Simulation summary

At the AM05 level, tetragonal Mg8S6SeTe in I-42m, no. 121 shows a mh* (harmonic average over directions) of 0.818 m_e.

At the HSE06 level, Zr substituting for Ca (ZrCa) in orthorhombic Ca2IrPt3Si4 in C222, no. 21 (1 out of 6) shows a near-Fermi-level density of states (DOS, window half-width ≈ 0.4 eV) of 0.268 states/eV per atom.

At the r²SCAN level, a neutral missing Ru atom (VRu) in orthorhombic NbRuTiW in Pmmm, no. 47 (simulation box of 32 atoms) shows a near-Fermi-level density of states (DOS, window half-width ≈ 0.4 eV) of 0.710 states/eV per atom.

At the r2SCAN+D4 level, the (11-20) hexagonal As2BaCa surface in P-6m2, no. 187 (film 7.1 angstroms in thickness) (remark: doubtful: the cells may differ in a second way, such as a distortion that only some of them made, so their differences needn't come from the stated change) shows a γ_surf of 0.90 J/m^2.